{"formula": "Pnnm Pd2B(110) on P3121 Te(10-10)", "xc": "r2SCAN+rVV10 with HSE06 band edges", "remark": "this method failed a lab check: a barrier's change between two metals on one substrate", "electron barrier [eV]": 0.29, "hole barrier [eV]": 0.12}
{"formula": "interface between YIn and BAs (001)", "xc": "r2SCAN with HSE06 band edges", "remark": "this method failed its lab check", "electron barrier [eV]": 1.30, "hole barrier [eV]": 0.46}